La2Ir3CuZn4 (space group #115) by PET-OMat-S (machine-learned potential) => formation energy -0.42 eV/atom